Computed values

Ir4ZrCaSi4 in P4/mmm, Ru replacing Ir, 1 of 12 replaced by r2SCAN+SOC => density of states within about 0.4 eV of the Fermi level 0.310 states/eV per atom
Cu3RhMg4 in P4/mmm, neutral H in an interstitial position, 32-atom cell, chemical potentials of the pure elements by HSE06 (remark: doubtful: it includes the strain energy of another functional's geometry) => defect formation energy 0.0 eV
HfMnAs2 in P-3m1, neutral Mn vacancy, 32-atom cell, chemical potentials of the pure elements by PBEsol => defect formation energy 0.5 eV
Ta3W5 in Im-3m by HISS => density of states within about 0.4 eV of the Fermi level 0.476 states/eV per atom